Calculated properties

| Compound | System | Theory | Remark | E_f (q = +1) [eV] | E_f (q = -1) [eV] |
|---|---|---|---|---|---|
| H interstitial near the Si(001) interface with HfSiO4 | 7.6 Å into the amorphous HfSiO4 from interface 2, the lower (001) face of Si against HfSiO4, bonded to 1 O at charge +1, bonded to 1 Si at charge -1, Fermi level at the VBM of Si, against H2 molecules | hybrid DFT (HSE06) | one site in one model; not checked against measurements | 0.35 | 1.24 |